First-principles data

Compound, Space group, System, Method, Remark, Result
M'-yttrium tantalate, "P2/c, monoclinic", "substitutional Sn on the Y site, 1-in-4 replacement", r²SCAN+rVV10, -, net spin moment of the cell 1 μB; largest spin moment on one atom 0.237 μB
Hf6Sb2As, "P-62m, hexagonal", "(10-10) surface, thickness t = 12.9 Å", HSE06, doubtful: it includes the strain energy of another functional's geometry, surface energy 1.37 J/m²
In4PAs2Sb, "I-42m, tetragonal", "(100) surface, thickness t = 15.4 Å", PBEsol, -, surface energy 0.85 J/m²
PdGeSe3, "C2/m, monoclinic", -, r²SCAN+rVV10, -, electron effective mass 0.34 electron masses
Ba9Ga4, I4/m, "(001) surface, 8.4 Å film", r²SCAN, -, work function 2.40 eV
YPtAu2, "I4/mmm, tetragonal", "(100) surface, thickness t = 4.1 Å", PBEsol, -, work function 3.99 eV
YAg8Al4, "C2/m, monoclinic", "substitutional Cu on the Ag site (12-fold site), 1-in-16 replacement", HSE06, -, density of states within about 0.4 eV of the Fermi level 0.287 states/eV per atom
FeCoNi4S8, "I-4m2, tetragonal", -, r²SCAN+rVV10+SOC, -, density of states within about 0.4 eV of the Fermi level 0.493 states/eV per atom
Hf2TiIrO8, -, "(010) film, about 10 Å thick ({110} on the underlying tetragonal axes), with S for the outermost O", PBEsol, -, work function 5.69 eV
TiSnSe4, C2/m, -, HSE12, -, density of states within about 0.4 eV of the Fermi level 0.195 states/eV per atom
ordered In0.5Ga0.5Sn, "P4/mmm, tetragonal", "substitutional Zn on the Ga site, 1-in-8 replacement", r²SCAN+D3(BJ)-ATM, "doubtful: the k-mesh, or the interpolation on it, may be too coarse", substitution energy 0.68 eV
CaPt2In, P63/mmc, -, r²SCAN, -, density of states within about 0.4 eV of the Fermi level 0.385 states/eV per atom